Simulation summary

We ran r²SCAN+rVV10 on Cu3Sn2O5 (P1) and found that its enthalpy of formation is -1.3 eV atom⁻¹.
When Sc2HfSi (P6_3/mmc) is calculated with r²SCAN, the total magnetic moment per atom is 0.6 μB/atom.